With r2SCAN, we obtain for ordered Ga₀.₅Al₀.₅P (space group #26) an enthalpy of formation of -0.62 eV per atom.
Calculations on Cs2RbCa2VMo2O12 (space group Cc) with r2SCAN yield a density of 3.99 g/cm3 and a cohesive energy Ec of 5.41 eV per atom.
Calculations on TiTaO₄ (space group #7) with r²SCAN+U yield a compression modulus of 206 GPa.
With derived from AMSET without the carriers' screening of phonons (r²SCAN's bands fitted to HSE06's, with spin-orbit coupling), and from the phonons' Boltzmann equation (r²SCAN+rVV10), we obtain for Tl3InSe4 (space group I-42m) (temperature: 300) a figure of merit zT at 600 K and optimal electron doping, with κl scaled from its 300 K value of 1.24.
With r²SCAN+U, we obtain for CoRh2O4 (space group Fd-3m) an enthalpy of formation of -1.11 eV per atom.
Calculations on TiW₃N₄ (space group #221) with r2SCAN yield a root mean square Fermi velocity of 6.75 10⁵ m/s, an unscreened plasma frequency along a of 8.39 eV, an unscreened plasma frequency along b of 8.39 eV and an intraband plasma frequency for c-axis polarisation of 8.39 eV.
Calculations on Ag₂TiS₃ (space group #157) with r²SCAN+rVV10 yield a volume of 19.6 Å3/atom.
With r2SCAN, we obtain for Tl₂Ba₂Bi₂Mg₁₁F₃₄ (space group #2) an enthalpy of formation of -3.52 eV per atom.
With PBEsol, we obtain for Hg₂PI (space group #122) a volume of 31.6 Å3/atom.
Calculations on ZrZn (space group #221) with r2SCAN yield a density of 7.09 g/cm3, an E_compound − E_competing phases of -29 meV/atom, a cohesive energy Ec of 3.90 eV per atom and a density of states at the Fermi energy of 0.16 per eV per atom.
Calculations on MgIn2Se2I2 (space group R-3m) (temperature: 300, mass of: I, mass: 35.5) with Boltzmann equation in r²SCAN+rVV10, with I's mass set to 35.5 yield an orientation-averaged phonon thermal conductivity at 300 K from the Boltzmann transport equation using r²SCAN and a modified mass for one element of 5.25 W m-1 K-1, a phonon thermal conductivity κph in the highest-κ direction at 300 K, from the Boltzmann equation with r2SCAN and a modified mass for one element of 7.59 W m-1 K-1, a lattice thermal conductivity along the least conductive direction at 300 K (BTE, r2SCAN, one element's atomic mass modified) of 0.57 W m-1 K-1, a ratio of maximum to minimum directional lattice thermal conductivity at 300 K from the Boltzmann transport equation with r2SCAN and an altered atomic mass for one element of 13.41, a mean phonon thermal conductivity of the isotopically pure crystal at 300 K from the Boltzmann transport equation in r2SCAN, with the mass of one element altered of 5.31 W m-1 K-1 and a mean relative phonon linewidth at 300 K (BTE, r2SCAN, one element's mass changed) of 1.70 %.
With r2SCAN, we obtain for ZrPtSi (space group #216) a net magnetization of 0.00 μ_B/atom.